First-principles data

We ran PBEsol ΔSCF on r2SCAN geometries on a Hf atom (bonded to 6 O at 1.95 to 2.50 Å and 1 N at 2.31 Å; bonded to the added O; 2.4 Å into the amorphous HfO2 from the electrode's outer plane) at interstitial O (1.9 Å into the amorphous HfO2 from the electrode's outer plane) in a stack of HfO2 (amorphous) contacted on both sides by TiN(001) (remark: atoms' shifts narrowly missed their lab check; one small model of the interface; the stack has a lower, rebuilt form; includes a wider rearrangement of the stack; atoms move off their sites; without the defect, a final state screened by an electron from the metal, up to 1 eV under the poorly screened one; a final state screened by an electron from the metal, up to 1 eV under the poorly screened one; the frozen core made Hf's shifts 21% too large in test molecules) and found that its Hf 4f core-level shift (CLS) referenced to the same atom in the defect-free cell is 0.77 eV, its initial-state contribution to the Hf 4f core-level shift relative to the same atom without the defect is 0.45 eV and its final-state component of the Hf 4f CLS vs. the same atom in the defect-free cell is 0.32 eV.
When a Hf atom (bonded to 6 O at 1.97 to 2.40 Å; 3.1 Å from the defect's centre; 1.3 Å into the orthorhombic Hf0.5Zr0.5O2 from the interface) at an O vacancy with added N (charge +5; 1.4 Å into the amorphous SiO2 from the interface) in a stack of interface model of orthorhombic Hf0.5Zr0.5O2(100) on a-SiO2 is calculated with r2SCAN ΔSCF on HSE06 geometries (remark: atoms' shifts narrowly missed their lab check; one small model of the interface; the alloy is an ordered stand-in; includes a wider rearrangement of the stack; atoms move off their sites; a final state kept from drawing electrons into an empty level; the frozen core made Hf's shifts 21% too large in test molecules), the ΔEB(Hf 4f) relative to the mean defect-free o-Hf0.5Zr0.5O2 line is 1.35 eV.
We ran PBEsol ΔSCF on r2SCAN geometries on a Cu interstitial neighboring a S-on-O substitution in monoclinic HfO2 (charge +1, on the O site with 3 Hf at 2.04 to 2.14 Å, atom: Hf with 6 O at 2.06 to 2.31 Å, 1 S at 2.43 Å and 1 Cu at 2.66 Å, 2.4 Å from the defect) (remark: such values missed their lab check, which had only other elements; the frozen core may make Hf's shifts 10 to 20% too large) and found that its Hf 4f core-level shift (CLS) referenced to the ideal bulk crystal is -0.09 eV.
We ran r2SCAN ΔSCF on HSE06 geometries on a Hf atom (bonded to 1 H at 1.83 Å and 6 O at 2.05 to 2.38 Å; bonded to the added H; 0.1 Å into the amorphous SiO2 from the interface) at interstitial H (charge -1; 1.8 Å into the amorphous SiO2 from the interface) in a stack of amorphous HfO2 on amorphous SiO2 (remark: atoms' shifts narrowly missed their lab check; one small model of the interface; the frozen core made Hf's shifts 21% too large in test molecules; includes this model's interface dipole) and found that its Hf 4f core-electron binding energy shift (ΔCEBE), zeroed at the interior average of the amorphous HfO2 film without the defect is -0.18 eV.